Calculated properties

Formula & Space group & Method & Result \\
\hline
CdGeI$_3$(0001) slab & P$\bar{3}$1m & r2SCAN+D4 & surface energy 0.07 J/m2 \\
NaC$_6$ & R$\bar{3}$m & r2SCAN+rVV10 & density 2.20 g/cm³; cohesive energy 6.75 eV/atom; states at Fermi level 0.22 per eV per atom \\